Simulation summary

In3S4 (space group Fd-3m) / anisotropic Eliashberg theory in PBEsol / Tc obtained by solving the anisotropic Eliashberg equations 10.1 K
Ni3Si (space group Pm-3n) / DFT-r2SCAN / magnetic moment per atom 0.00 μ_B/atom
Sr4CaAl9 (space group R-3m) / anisotropic Eliashberg theory in r2SCAN / Tc within anisotropic Migdal-Eliashberg theory at the r2SCAN level 0.2 K
Sc4SeS4 (space group C2/m) / DFT-r2SCAN / atomic volume 20.3 Å³ per atom
Al2SnO5 (space group P-1) / DFT-r2SCAN / enthalpy of formation -2.64 eV atom⁻¹
wadeite-type K2HfSi3O9 / DFT-HSE06 / theoretical smallest valence-to-conduction band separation at the same k-point 6.78 eV / theoretical energy gap including spin-orbit interaction 6.58 eV / crystallographic density Dx 3.77 g/cc / decomposition energy (negative if stable) -15 meV/atom
NaGaGe2O6 (space group C2/c) / HSE06 with spin-orbit coupling / difference between the direct and fundamental band gaps (HSE06+SOC) 0.25 eV / Eg(HSE06) − Eg(HSE06+SOC) 0.00 eV
Ag2AlBS4 (space group I-4) / DFT-HSE06 / κL along a at 300 K (HSE06, BTE) 1.47 W/(m·K) / lattice thermal conductivity along the b axis at 300 K from the Boltzmann transport equation with HSE06 1.47 W/(m·K) / phonon thermal conductivity along c at 300 K from Boltzmann transport calculations with the HSE06 hybrid functional 1.34 W/(m·K) / HSE06 BTE mean free path Λ50 at 50% thermal conductivity accumulation at 300 K 13.1 nm / orientation-averaged phonon thermal conductivity at 300 K excluding phonon-isotope scattering (BTE with the HSE06 hybrid functional) 1.44 W/(m·K) / four-phonon scattering rate normalized to the total rate for heat-carrying phonons at 300 K (BTE at the HSE06 level) 28.3 %
HoCo4Ni (space group P-6m2) / DFT-r2SCAN / bulk modulus K 156 GPa
Ge(SeO3)2 (space group P2_1/c) / HSE06+D3 / atomic volume 13.6 Å³ per atom
Mg2In2Se5 (space group P-3m1) / AMSET without the carriers' screening of phonons (r2SCAN's bands fitted to HSE06's, with spin-orbit coupling) / POP share of the total electron scattering rate at 600 K (pure crystal) 98 % / thermoelectric power factor (PF) anisotropy ratio, best/worst axis, with electron doping optimised for the best axis (AMSET, T = 600 K) 1.8 / AMSET-calculated best-axis power factor (PF) at 600 K, maximized over electron concentration 3.1 μW/(cm K²) / n-type electrical conductivity from AMSET at a carrier density of 10¹⁹ cm⁻³ and T = 600 K 100 S/cm / μe (n = 10¹⁹ cm⁻³, 600 K, AMSET) 62 cm²/Vs
AlB2-type HfB2 (space group P6/mmm) / r2SCAN+rVV10 / theoretical energy band gap 0.00 eV; vs measured: band gap = 0 eV (a metal, no gap)
CuIn2PS2 (space group I-4m2) / DFT-r2SCAN / κ_lat along the a axis at 300 K from the phonon Boltzmann equation in r2SCAN 8.74 W/(m·K) / b-axis κl at T = 300 K obtained by solving the BTE with the r²SCAN functional 8.74 W/(m·K) / κL along c at 300 K (r2SCAN-BTE) 6.56 W/(m·K) / phonon MFP at 50% of cumulative κL at 300 K from the Boltzmann transport equation with r2SCAN 183.8 nm / average lattice thermal conductivity κL at 300 K without isotope scattering (Boltzmann transport equation, r2SCAN) 8.04 W/(m·K) / four-phonon (4ph) share of scattering among the phonons responsible for heat transport at 300 K from the Peierls–Boltzmann equation in r2SCAN 20.0 %
HgGaSbTe (space group R3m) / Boltzmann equation in r2SCAN+rVV10 / relative coherence contribution to the lattice thermal conductivity at 300 K (BTE, r2SCAN) 4.13 % / average phonon broadening relative to mode frequency at 300 K from the BTE with the r2SCAN functional 4.49 %
Ga3AlN4 (space group Cm) / B3LYP (remark: without LO-TO splitting) / highest optical phonon frequency at Γ 706 cm^-1
Mg5Pd2In4 (space group Pbam) / DFT-r2SCAN / crystallographic density Dx 5.93 g/cc / decomposition energy (negative if stable) -9 meV/atom / cohesive energy per atom 2.78 eV atom⁻¹ / density of states at the Fermi level 0.31 per eV per atom
Hg2CdTe2S (space group Cmc2_1), (100) face / r2SCAN+rVV10 / surface energy σ 0.23 J m⁻²
Nb5Sb4 (space group I4/m) / DFT-r2SCAN / CIELAB a* − b* -1.7
BaSrZr2O6 (space group I4mm) / DFT-HSE06 / magnetic moment per atom 0.00 μ_B/atom
BaTl2 (space group P6_3/mmc), (10-12) face / r2SCAN+rVV10 / surface energy σ 0.61 J m⁻²
MgGeO3 (space group Pbca) / DFT-HSE06 / high-frequency relative permittivity 2.98 / wavenumber of the lowest optical phonon at the Γ point 60 cm^-1 / highest zone-centre phonon wavenumber with the longitudinal-optical (LO) correction 929 cm^-1
Mg2CdWO6 (space group R3) / DFT-r2SCAN / magnetic moment per atom 0.00 μ_B/atom
BiGaTeO6 (space group P312) / DFT-PBEsol / atomic volume 12.9 Å³ per atom
Y2Te3 (diyttrium tritelluride) (space group Fddd), gap: HSE06, wavelength: 589, thickness: 500 / r2SCAN with spin-orbit coupling, by independent particles and with the shift to HSE06's gap / spread of the absorption onset energy E_onset between polarisations (with SOC) 0.21 eV / upper limit of solar power conversion efficiency (PCE) for a 500 nm film with SOC included 10.1 % / IPA optical dielectric constant including spin-orbit interaction 8.20